{"compound": "zinc-blende AlP", "space_group": "F-43m", "system": "C incorporated on the Al sublattice", "method": "hybrid DFT (HSE06)", "minimum C–P interatomic distance in charge state +1 [Å]": 2.01, "C off-site displacement, q = +1 [Å]": 0.01, "minimum C–P interatomic distance in charge state 0 [Å]": 2.00, "C off-site displacement, q = 0 [Å]": 0.02, "minimum C–P interatomic distance in charge state -1 [Å]": 2.04, "C off-site displacement, q = -1 [Å]": 0.01}